A nitrogen-for-carbon substitution (site 4 of 6) in Sn3Si5C6Ge2 (space group P1) (on 1 of 12 sublattice sites) was studied in r²SCAN (remark: doubtful: it includes the strain energy of another functional's geometry), where its ΔE_sub equals -0.60 eV.
Within mBJ, Pb5SnS3Te2Se (space group Cm) (remark: doubtful) is found to have a CBM effective mass of 0.21 m₀.
HfTi2CrC4 (space group P-1) was studied in GGA-PBEsol, where its average DOS within approximately ±0.4 eV of the Fermi level equals 0.423 states/eV per atom, its spin polarization ratio near the Fermi energy equals 31.68 % and its maximum atom-resolved spin moment equals 1.025 μ_B.
The (010) surface of BaV2O6 (space group C2/m) (7.5 Å film) was studied in MS0, where its calculated energy gap equals 3.36 eV.
Within r²SCAN, the (100) surface plane of CoPd3Ni4 intermetallic (space group I4/mmm) (slab thickness = 9.2 Å) is found to have a net spin moment of 0.81 Bohr magnetons per atom.
The neutral bromine vacancy (3-fold site) in SrClBr (space group Pm) (calculated in a cell of 24 atoms) was studied in r²SCAN, where its total spin moment per cell equals 0.999 μ_B and its maximum atom-resolved spin moment equals 0.043 μ_B.
A lithium-for-copper substitution in strontium copper fluoride (Sr2CuF6) (space group Cmce) (on 1 of 4 sublattice sites) was studied in GGA-PBEsol, where its cell parameter a equals 16.23 angstrom, its b equals 5.708 angstrom, its c-axis lattice parameter equals 5.704 angstrom, its average bond length at the dopant site (4 nearest neighbors) equals 1.977 angstrom and its ΔV/V (per-atom volumes) equals -0.439 %.
The (11-20) surface of Sc4Pt2AuAg (space group R-3m) (4.7 Å film) was studied in MACE-MPA-0 (machine-learned potential), where its E_surf equals 0.93 J/m2.
A neutral Cr vacancy in TaCrP (space group P31m) (27-atom cell) was studied in PBEsol+DMFT, where its largest lasting magnetic moment of any d shell in the paramagnetic regime equals 0.408 μ_B and its largest instantaneous d-shell magnetic moment equals 1.972 μ_B.
Within r²SCAN, the neutral thallium vacancy (site 1 of 2) in Mg2Tl intermetallic (space group P31m) (54-atom host supercell, Mg-rich regime) is found to have an E_form of 0.60 eV.
The (10-10) surface plane of YCoGa intermetallic (space group P-62m) (slab thickness = 11.9 Å) was studied in HSE (remark: doubtful: it includes the strain energy of another functional's geometry), where its E_surf equals 1.51 J/m2.
Within optB88-vdW, the neutral magnesium vacancy (12-fold site) in SrMg8Zn4 intermetallic (space group C2/m) (26-atom cell, chemical potentials of the pure elements) (remark: doubtful: it includes the strain energy of another functional's geometry) is found to have an E_form of 0.80 eV.